DFT results

Q: What does r²SCAN+rVV10 give for a surface C atom (bonded to 3 H, and to Cl of the adsorbate; 1.3 Å below the adsorbate-free surface's top heavy atom) beside reacted Cl2 (split into CH3Cl (with CH3 from the slab, with no bond to the surface) and Cl (on Si)) on α-cristobalite SiO2(101) with 2.4 OSiMe3 and 2.4 OH per nm² (coverage 0.61 per nm²) (remark: one of several forms of this termination; other products may be lower)?
A: The min. C-H bond distance is 1.08 Å, the max. C-H bond distance is 1.09 Å and the bond length between surface C and adsorbate Cl is 1.79 Å.